DFT results

crystal & space group & theory & result \\
\hline
La-Pd compound LaPd₅ & P6/mmm & GGA-PBEsol & single-crystal elastic constant C33 243.7 GPa; single-crystal elastic constant C44 54.55 GPa; polycrystalline Poisson's ratio ν (Hill average) 0.339; aggregate compressional wave velocity VP 4.633 km s⁻¹; transverse sound velocity vt of the polycrystalline aggregate 2.287 km s⁻¹; Debye temperature from elastic constants 292.0 K \\
Eu₂NbC₂ (europium niobium carbide) & P4₂/mnm & PBE+U & volume per atom 19.8 Å³/atom \\
BaCaTi2O6 & P4/mmm & GGA-PBEsol & volume per atom 11.9 Å³/atom \\
BaMn2B2O6 & I4/mcm & PBE+U & lattice parameter along the a axis 9.611 Å; cell parameter along the c axis 7.049 Å \\